{"formula": "polar orthorhombic (Pca2_1) ZrO₂, Al on 6.25% of cation sites, Si on 3.12% of cation sites, compensating O vacancies on 1.56% of O sites", "case": "stress-free, one quasi-random Zr29Al2SiO63 cell", "xc": "HSE06", "remark": "not checked against measurements; the polar phase is strongly distorted", "lattice constant a [Å]": 5.269, "lattice constant b [Å]": 5.008, "lattice constant c [Å]": 5.056}
{"formula": "Ru", "sg": "P63/mmc", "case": "In on Ru's site at the I1 stacking fault on (0001)", "xc": "PBEsol on r2SCAN geometries", "remark": "not checked against measurements; the reference site may not be converged", "segregation energy (on the site nearest the fault plane, negative if bound) [eV]": -0.526}
{"formula": "clean AlN(10-10) surface", "case": "surface Al atom (bonded to 3 N, and to Cl of the adsorbate; level with the adsorbate-free surface's top heavy atom) beside reacted AlMe2Cl (split into CH3AlCl (on Al and N) and CH3 (on Al)), coverage 1.08 per nm²", "xc": "HSE06 ΔSCF on r2SCAN+rVV10 geometries", "remark": "its lab check passed, but had no case like this; its calibration, in a metal, may not carry over; other products may be lower", "core-level Al 2p3/2 binding energy (from the vacuum level of the adsorbate-free surface, calibrated to one measured line) [eV]": 78.09}
{"formula": "one K atom on substrate-free monolayer 1H-WSe₂ with a W-centred vacancy complex that includes all six Se neighbours, three from each face", "xc": "RPBE on r2SCAN+rVV10 geometries", "remark": "not checked against measurements; the empty opening is metastable; leaving the opening costs more", "barrier to pass through the sheet from where it lands [eV]": 0.93}
{"formula": "amorphous InGaZnO4 of low density (5.24 g/cm³)", "case": "Zn atom (bonded to 4 O at 1.93 to 2.08 Å), defect-free, quenched sample 5", "xc": "LAK on r2SCAN geometries", "remark": "such values missed their lab check; a learned potential made the glass", "quadrupole coupling C_Q of ⁶⁷Zn [MHz]": 20.8}
{"formula": "Ge", "sg": "Fd-3m", "case": "in compression along [110], other stresses relaxed", "xc": "r2SCAN", "lowest phonon frequency (over a small supercell's wavevectors without the translations, negative if imaginary, at 14% compressive strain) [THz]": 1.51}
{"formula": "atomic H adsorbed on Rh(111) precovered with 2.5 (Cp) per nm²", "case": "1.57 nm² cell", "xc": "rev-vdW-DF2", "net Bader charge on the adsorbate [e]": -0.19, "work function change on adsorption [eV]": 0.01, "highest harmonic wavenumber of the adsorbate [cm-1]": 1111}
{"formula": "amorphous SiO2 with 4.1 OH per nm²", "case": "reaction O-H* + HfCl4 → O-HfCl3* + HCl at a full inhibitor layer of trimethoxy(propyl)silane (bound by Si(nPr)(OMe)3 + H* → SiC5H13O2* + CH4O; 2.8 per nm²), 1.45 nm² cell, gas at 10 Pa", "xc": "transition-state theory on rev-vdW-DF2//r2SCAN+rVV10", "remark": "not checked against measurements; one patch of a glass that a learned potential made; the separated products may be too high; the slab has a lower form; with estimated vibrations", "Arrhenius activation energy of desorption of the gaseous product (250 °C) [eV]": 0.51, "log10 of the rate constant of desorption of the gaseous product in s⁻¹ (250 °C)": 10.7}
{"formula": "gas-phase reaction GaMe2(vinyl) → GaHMe2 + C2H2", "xc": "ωB97M(2)//PBE0-D3(BJ)", "remark": "not checked against measurements", "reaction enthalpy at 298 K [kJ/mol]": 168.9}
{"formula": "4H-SiC", "sg": "P63mc", "case": "Rh on Si's site, on the hexagonal site of Si, net spin 0 μB at charge +1 and 1 μB at charge 0", "xc": "r2SCAN + one-dimensional multiphonon theory with HSE06 coupling", "remark": "from an extrapolated curve; other routes probably dominate; such values missed their lab check badly, and real capture can be far faster", "direct multiphonon capture cross-section at 300 K (electron capture at charge +1) [cm²]": 1e-18}
{"formula": "hydroxylated monoclinic ZrO₂(-111) facet bearing 4.5 bridging OH groups per square nanometer", "case": "reaction MoCl5 → MoCl4* + Cl* at a full inhibitor layer of butanethiol (bound by BuSH + OH* → C4H9S* + H2O; 3.0 per nm²), less one molecule per cell,, 1.33 nm² cell, gas at 10 Pa", "xc": "transition-state theory on HSE06-D3(BJ)//r2SCAN+rVV10", "remark": "not checked against measurements; from a constrained structure, not a true saddle; the product can fall back, so it assumes a further step that takes 1 s; the true top may be higher; with estimated vibrations", "log10 of the net rate per site in s⁻¹, ignoring competing reactions (250 °C)": -0.2, "log10 of the net rate per site in s⁻¹, ignoring competing reactions (400 °C)": -0.2, "log10 of the net rate per site in s⁻¹, ignoring competing reactions (550 °C)": -0.2}
{"formula": "zinc-blende AlAs", "case": "B substituting for As, charge -2, no free-carrier scattering, 1e20 defects/cm³", "xc": "r2SCAN + T-matrix and Boltzmann transport", "remark": "this method missed its lab check on dopants that give free carriers", "mean phonon-defect scattering rate from the mass change alone (0.5 THz) [ns⁻¹]": 0.011, "mean phonon-defect scattering rate from the mass change alone (1 THz) [ns⁻¹]": 0.18, "mean phonon-defect scattering rate from the mass change alone (1.5 THz) [ns⁻¹]": 0.92, "mean phonon-defect scattering rate from the mass change alone (2 THz) [ns⁻¹]": 3.1, "mean phonon-defect scattering rate from the mass change alone (3 THz) [ns⁻¹]": 20, "mean phonon-defect scattering rate from the mass change alone (4 THz) [ns⁻¹]": 63}
{"formula": "amorphous In-Ga-Zn-O (In:Ga:Zn = 1:3:2)", "case": "O atom (bonded to 1 In and 2 Ga; 2.75 Å from the defect) at an O vacancy (charge +2; the missing O was bonded to 1 In and 3 Ga; nearest metals Ga at 2.2 Å, In at 2.3 Å, Ga at 2.5 Å, Ga at 2.6 Å and Ga at 3.0 Å)", "xc": "r2SCAN", "remark": "not checked against measurements; a learned potential made the glass; without the cell's charged background, about 0.2 eV higher per unit of positive charge; with the core hole its sign may differ", "initial-state O 1s binding-energy shift (relative to its element's mean in the defect-free film) [eV]": -0.30, "initial-state O 1s binding-energy shift (relative to the same atom without the defect) [eV]": -0.22}
{"formula": "bare Cu(111) slab", "case": "reaction Hf(NEtMe)4 → Hf(NEtMe)3* + NEtMe* (Hf(NEtMe)4 = tetrakis(ethylmethylamido)hafnium) at a full inhibitor layer of ethanol (bound by EtOH → C2H5O* + ½ H2; 4.7 per nm²), 1.48 nm² cell, gas at 10 Pa", "xc": "transition-state theory on rev-vdW-DF2//r2SCAN+rVV10", "remark": "not checked against measurements; from a constrained structure, not a true saddle; the inhibitors move aside, over an unknown barrier; with estimated vibrations", "log10 of the rate constant of the reaction from the adsorbed state in s⁻¹ (250 °C)": 0.1}
{"formula": "wet-etch step in which aqueous F⁻ breaks the Hf-N bond of Hf(OH)₃-NH₂ (a surface cluster model of surface-oxidized hafnium nitride)", "case": "3 further explicit waters, etchant at 1 mol/L, a path on which the metal first binds the new group", "xc": "ωB97M-V/C-PCM//B3LYP-D4", "remark": "this method missed its lab check; includes the metal's uptake of water; the metal may hold too few waters", "Gibbs energy of the reactant complex relative to the separated reactants (25 °C) [kJ/mol]": -148.9, "Gibbs energy of the first transition state relative to the separated reactants (Hf-F forms, 25 °C) [kJ/mol]": -116.2, "Gibbs energy of the intermediate relative to the separated reactants (with the bond whole and a new group other than water on the metal, 25 °C) [kJ/mol]": -190.4, "Gibbs energy of the second transition state relative to the separated reactants (Hf-N breaks, 25 °C) [kJ/mol]": -137.2, "Gibbs energy of the product complex relative to the separated reactants (25 °C) [kJ/mol]": -167.1}
{"formula": "isolated B⁰–Se⁰ atom pair", "case": "lowest electronic state found", "xc": "scalar-relativistic r2SCAN", "highest occupied orbital energy (0.1 Å apart) [eV]": -2.83, "highest occupied orbital energy (0.125 Å apart) [eV]": -2.70, "highest occupied orbital energy (0.15 Å apart) [eV]": -2.65, "highest occupied orbital energy (0.2 Å apart) [eV]": -2.64, "highest occupied orbital energy (0.25 Å apart) [eV]": -2.69, "highest occupied orbital energy (0.3 Å apart) [eV]": -2.71}